We ran DFT (LDA) on Sc$_{2}$OS [R$\bar{3}$m, #166] and found that its mean density of states in a window of roughly ±0.2 eV centred on E$_{F}$ is 0.220 states/eV per atom and its mean Fermi velocity ⟨v$_{F}$⟩ is 2.901 10⁵ m/s. We ran LAK on BaCrNiAs2 [I-4m2] (remark: doubtful) and found that its mean density of states in a window of roughly ±0.2 eV centred on E$_{F}$ is 0.269 states/eV per atom, its spin polarization ratio near the Fermi energy is 99.42 % and its largest local magnetic moment (spin contribution) is 3.118 Bohr magnetons.